## surface reaction cyclo[CH(SiCl3)CHCHCHCH]* → (Cp)* + SiCl3* over the (131) surface of C54-type TiSi2, Si/Ti-terminated, axis setting a < b < c
harmonic transition-state theory on rev-vdW-DF2 results
remark: this method missed its lab check on barriers
log10 of the forward rate constant in s⁻¹ (200 °C): 9.8
log10 of the forward rate constant in s⁻¹ (300 °C): 10.5
log10 of the forward rate constant in s⁻¹ (400 °C): 11.0
log10 of the backward rate constant in s⁻¹ (300 °C, per site at unit coverages): -9.3
log10 of the reaction probability per collision from the gas (300 °C): 0.0